Computed values

the reaction CCHCHCCHCO* → CHCCHCHC* + CO* on Rh(211); rev-vdW-DF2; C-C distance in the transition state (breaking bond) 1.73 Å; magnitude of the transition state's imaginary frequency (rigid slab) 324 cm-1; net Bader charge on the adsorbate in the transition state -0.88 e; zero-point correction to the forward barrier -0.06 eV
CCHCH(O)CC(a) → CCCHO(a) + CHC(a) on the ruthenium (101̄5) surface; rev-vdW-DF2; C-C distance in the transition state (breaking bond) 2.27 Å; magnitude of the transition state's imaginary frequency (rigid slab) 377 cm-1; net Bader charge on the adsorbate in the transition state -1.60 e; zero-point correction to the forward barrier -0.11 eV